Calculated properties

r²SCAN+rVV10 predicts that amorphous Si37La36Hf27 oxide (remark: a learned potential made the glass; this method failed its lab check; its conductivities tend to be low) has an AF thermal conductivity at 100 K of 0.345 W m-1 K-1, an AF thermal conductivity at 150 K of 0.455 W m-1 K-1, an AF thermal conductivity at 200 K of 0.532 W m-1 K-1, an AF thermal conductivity at 250 K of 0.587 W m-1 K-1, an AF thermal conductivity at 400 K of 0.678 W m-1 K-1 and an AF thermal conductivity at 500 K of 0.709 W m-1 K-1.
r²SCAN+rVV10 predicts that amorphous Ge15P10Se40Te35 (remark: a learned potential made the glass; this method failed its lab check; its conductivities tend to be low) has an AF thermal conductivity at 600 K of 0.124 W m-1 K-1.
r²SCAN+rVV10 predicts that amorphous Si64Al36 oxynitride with 55% N (remark: a learned potential made the glass; this method failed its lab check; its conductivities tend to be low) has an AF thermal conductivity at 600 K of 1.63 W m-1 K-1.
r²SCAN+rVV10 gives amorphous As25S75 (remark: a learned potential made the glass; this method failed its lab check; its conductivities tend to be low) an AF thermal conductivity at 600 K of 0.156 W m-1 K-1.